Computed values

crystal & space group & system & method & remark & formation energy [eV/atom] \\
\hline
Ta4NiPt3Si4 & P-43m & - & PET-OMat-S (machine-learned potential) & - & -0.35 \\
orthorhombic Mn5Fe & Cmmm, orthorhombic & - & DFT (PBEsol) & doubtful & -0.02 \\
monoclinic Ni3Si4 & C2/m, monoclinic & - & PET-OMat-S (machine-learned potential) & - & -0.38 \\
monoclinic SnInS2Br & P2_1/m, monoclinic & - & rev-vdW-DF2 & - & -0.72 \\
tetragonal Nb8SeS3 & I4mm, tetragonal & - & rVV10 & - & -0.65 \\
cubic RhCo3 & Pm-3m, cubic & - & hybrid DFT (HSE06) & doubtful: it includes the strain energy of another functional's geometry & -0.19 \\
tetragonal scandium niobate (ScNbO4) & I4_1/a, tetragonal & - & DFT (r2SCAN) & doubtful: it includes the strain energy of another functional's geometry & -3.38 \\
monoclinic K2Cd2F2Br3Cl & Pm, monoclinic & - & SevenNet-0+D3(BJ) (machine-learned potential) & - & -1.82 \\
hexagonal SrAuBi & P-6m2, hexagonal & - & DFT (PBEsol) & - & -0.69 \\
triclinic Y16Sc3Al5O36 & P1, triclinic & - & MACE-MPA-0+D3(BJ) (machine-learned potential) & - & -3.62 \\
monoclinic InSb3STe5 & Cm, monoclinic & ultrathin sheet, 1 layer & PET-OMAD-S+D3(BJ) (machine-learned potential) & - & -0.06 \\
orthorhombic CaEuFe4Si4 & Cmmm, orthorhombic & - & hybrid DFT (HSE06) & doubtful & -0.30 \\
monoclinic Cu2Co8Ni & C2/m, monoclinic & - & PET-OMat-S (machine-learned potential) & - & 0.07 \\
LaScTiIr2 & I-4m2 & - & r²SCAN+D3(BJ)-ATM & - & -0.85 \\
NbCrPt14 & P-1 & - & DFT (PBEsol) & - & -0.25 \\
monoclinic La3YTe4O4 & C2, monoclinic & - & DFT (PBEsol) & - & -2.41 \\